DFT results

crystal, case, theory, remark, principal ²⁹Si hyperfine value (smallest in size) [MHz], principal ²⁹Si hyperfine value (middle in size) [MHz], principal ²⁹Si hyperfine value (largest in size) [MHz]
4H-CSi, "(P_Si–Cl_C) defect complex, 4H polytype, charge +1, spin 1/2, on the hexagonal site of C and the hexagonal site of Si, about Cs symmetry, nucleus: Si with 4 C at 1.88 to 1.90 Å, 2.65 Å from the atom with the most spin, mean of 2 alike", DFT-HSE06, the isotropic part lacks core polarization, -24.1, -24.3, -27.8